First-principles data

rev-vdW-DF2 run on (0001)-oriented intermetallic BaPb3 surface in R-3m, 5.7 Å film finished: WF = 2.90 eV
DFT (PBEsol) run on Hf7ZrSi2C4 in Cm finished: longitudinal wave velocity of the polycrystalline aggregate = 5.437 km s⁻¹, transverse elastic wave velocity in the polycrystal = 3.151 km s⁻¹, θ_D^el = 420.3 K
r2SCAN meta-GGA run on intermetallic PdAu2Sn4 in P-1 finished: DOS near E_F (about ±0.4 eV) = 0.337 states/eV per atom
DFT (PBEsol) run on palladium zirconium antimonide (PdZrSb2) in P4/nmm, (100) surface, 8.5 Å film finished: surface energy = 1.11 J/m^2
DFT (PBEsol) run on intermetallic CoPt3Ni3, slab cut parallel to the (010) plane, about 7 Å thick (on the ordered crystal's own axes), with Au for the outermost Pt finished: DOS near E_F (about ±0.2 eV) = 1.356 states/eV per atom, spin polarization near E_F = -62.71 %, max. atomic spin moment m_s = 1.966 Bohr magnetons
DFT (PBEsol) run on (001)-oriented trirutile V2WO6 surface, 12.9 Å film finished: magnetization M = 0.37 Bohr magnetons per atom
optB88-vdW run on intermetallic Sr6RhGa2 in P31m finished: DOS near E_F (about ±0.4 eV) = 0.798 states/eV per atom
Hartree-Fock run on rock salt SnTe, Re atom occupying a Sn lattice site, substituted fraction x = 1/16 (remark: doubtful) finished: total magnetic moment per cell = 1 Bohr magnetons
HSE06 hybrid DFT run on Na3TaS4 in I-42m, (100) surface, 12.3 Å film finished: theoretical E_g = 2.97 eV
rVV10 run on TiZr2S2Se4 in P3m1, V_Se× (site 2 of 4), 36-atom cell, from the pure elements finished: E_f = 3.28 eV
DFT (PBEsol) run on yttrium scandium silicide (YScSi) in I4/mmm, (100) surface, 8.3 Å film finished: WF = 3.23 eV
r2SCAN meta-GGA run on intermetallic Sr9LaPd4In2 in P1, middle pair finished: DOS near E_F (about ±0.4 eV) = 0.592 states/eV per atom, defect pairing energy (negative when pairing is favourable) = 0.040 eV
TASK run on chromium iridium boride (Cr2Ir3B5) in Imm2 finished: DOS near E_F (about ±0.4 eV) = 0.472 states/eV per atom
r2SCAN meta-GGA run on intermetallic Y3Zn2Al3 in Cmcm, Al_Zn×, 48-atom cell finished: average nearest-neighbor outward relaxation at the defect site = 0.019 Å, largest displacement of a host atom = 0.052 Å
r2SCAN meta-GGA run on Cu2BiInSe4 in I-42m, Ti substituting for Bi, 1 in 4 finished: total magnetic moment per cell = 1 Bohr magnetons, max. atomic spin moment m_s = 0.891 Bohr magnetons
HSE06 hybrid DFT run on iridium germanide (IrGe4) in Ccce, (001) surface, 5.7 Å film finished: WF = 4.22 eV
DFT-LDA run on (110)-oriented BeSiSb2 surface in I-42d, 6.1 Å film finished: WF = 5.07 eV
DFT (PBEsol) run on manganese nickel germanide (MnNi4Ge), slab cut parallel to the (100) plane, about 11 Å thick (on the ordered crystal's own axes), with Fe for the outermost Ni finished: magnetization M = 0.98 Bohr magnetons per atom
mBEEF run on VMo3Se4Te4 in P3m1 finished: max. atomic spin moment m_s = 1.282 Bohr magnetons
r2SCAN+rVV10 run on manganese nickel phosphide (MnNiP) in P-62m finished: DOS near E_F (about ±0.4 eV) = 0.564 states/eV per atom, spin polarization near E_F = -22.79 %, max. atomic spin moment m_s = 2.956 Bohr magnetons
PBEsol+DMFT run on MnGeO3 in C2/c (remark: not the ground state) finished: highest long-lived on-site d-electron moment in the paramagnetic (PM) phase = 4.858 Bohr magnetons, maximum equal-time d-shell moment = 4.872 Bohr magnetons
r2SCAN+rVV10 run on ordered In0.8Al0.2P0.8As0.2 in I-4m2, Si_Al, 1 in 5 finished: theoretical largest gap near E_F = 1.110 eV, theoretical energy of the lowest unoccupied state relative to the highest occupied state = 0.000 eV
MS0 run on intermetallic Nb5W4 in I4/mmm, Hf_Nb (8-fold site), 1 in 15 finished: DOS near E_F (about ±0.4 eV) = 0.832 states/eV per atom
HSE06 hybrid DFT run on HfGeO4 in I4_1/amd finished: lattice parameter a = 6.678 Å, lattice parameter c = 6.247 Å